DFT results

Formula & Symmetry & Theory & Shear modulus [GPa] & Young's modulus [GPa] \\
\hline
Ag$_2$TeO$_3$ (silver tellurite) & P2$_1$/c & r²SCAN & 8 & 23 \\
HfCuSi$_2$ (hafnium copper silicide) & P4/nmm & r²SCAN+rVV10 & 96 & 237 \\
LaInS$_3$ (lanthanum indium sulfide) & Pnma & r²SCAN & 39 & 101 \\
W-Pt compound WPt$_2$ & Immm & r²SCAN & 149 & 386 \\
Ba$_3$FeSbO$_7$ & Cmcm & r²SCAN+U & 59 & 153 \\
Ga2GeSe & I-42d & r²SCAN & 35 & 89 \\
W-Mo compound W$_5$Mo & Cmmm & r²SCAN & 156 & 401 \\
Zr$_3$N (zirconium nitride) & P6$_3$22 & r²SCAN & 66 & 171 \\
Y5Ir2Te2 & Cmce & r²SCAN & 29 & 76 \\
Mo-Ru compound MoRu$_2$ & Cmcm & r²SCAN & 150 & 388 \\
KSrTa$_2$O$_6$ (potassium strontium tantalum oxide) & P4/mmm & PBEsol & 111 & 283 \\
Ba$_3$FeRu$_2$O$_9$ (barium iron ruthenium oxide) & P6$_3$/mmc & r²SCAN & 67 & 171 \\
Ni$_3$RhGe$_2$ (nickel rhodium germanide) & Pmc2$_1$ & r²SCAN & 57 & 156 \\
Ti$_3$Ga$_2$C$_2$ (titanium gallium carbide) & P$\bar{3}$m1 & r²SCAN & 67 & 175 \\
WB$_4$ (tungsten tetraboride) & P6$_3$/mmc & PBEsol & 224 & 540 \\
Sr$_3$Au$_4$Si$_4$ (strontium gold silicide) & Immm & r²SCAN & 36 & 93 \\
Nd$_2$NiSb$_4$ (neodymium nickel antimonide) & P$\bar{4}$m2 & r²SCAN+rVV10 & 39 & 99 \\
Y-Ni-Ga compound Y$_3$Ni$_2$Ga$_9$ & Immm & r²SCAN & 64 & 157 \\
Pu-Ag compound PuAg$_2$ & P6/mmm & r²SCAN & 32 & 85 \\
ErFe2Si2 & I4/mmm & r²SCAN & 72 & 182 \\
Fe$_2$Be$_3$B (iron beryllium boride) & R$\bar{3}$m & r²SCAN & 187 & 420 \\
Ca-Pd-Cu compound Ca$_4$PdCu$_3$ & Pm & r²SCAN & 22 & 55 \\
CrOCl (chromium(III) oxychloride) & Pmmn & r²SCAN+rVV10 & 36 & 87 \\
UTcIr2 & P4/mmm & r²SCAN & 133 & 344 \\
TcGa31Sb8As24 & R3m & r²SCAN+rVV10 & 43 & 106 \\
Ti$_3$SiN & Cmcm & r²SCAN & 120 & 296 \\
ScAl$_2$Ge (scandium aluminum germanide) & P4/mmm & r²SCAN+rVV10 & 48 & 121 \\
Ni(ClO$_4$)$_2$ (nickel perchlorate) & R$\bar{3}$ & r²SCAN+U & 15 & 32 \\
Zr4GaC3 & P63/mmc & PBEsol & 123 & 297 \\
ThIr$_2$Si$_2$ (thorium iridium silicide) & I4/mmm & r²SCAN & 123 & 306 \\
LiPdAl2 & Fm-3m & r²SCAN & 62 & 158 \\
AgInSnSe4 & I-4 & r²SCAN+rVV10 & 15 & 40 \\